Calculated properties

- Ge(001)-(2×1):H surface, apart from the reacting sites, reaction BH3(g) → BH2* + H* (dissociative adsorption; BH2 goes to the Sn atom and H to the Ge atom) at the two atoms of one dimer (bare Ge and bare Sn), cell cross-section 2.56 nm² parallel to the surface: r2SCAN+rVV10 B-Sn distance at the transition state (a bond that the reaction forms) 2.26 Å, H-Ge distance at the transition state (a bond that the reaction forms) 1.58 Å, B-H distance at the transition state (a bond that the reaction breaks) 1.87 Å, lower bound on the transition state's imaginary frequency 484 cm-1